Calculated properties

Compound & System & Method & Remark & Ga 2p BE shift vs. mean Ga BE of the defect-free film [eV] \\
\hline
In-Ga-O in the amorphous phase (In:Ga at. ratio 1:5) & Ga atom (with a share of the trapped electrons; neighbours O at 1.82, 1.88 and 1.94 Å; nearest metal Ga at 2.48 Å; 1.45 Å from the defect) at an O vacancy (charge 0; the missing O was bonded to 3 Ga; nearest metals Ga at 1.5 Å, Ga at 1.5 Å, Ga at 3.4 Å, Ga at 3.7 Å and Ga at 3.7 Å) & HSE06 ΔSCF on r2SCAN geometries & not checked against measurements; a learned potential made the glass; includes a lasting rearrangement of the glass & -0.94 \\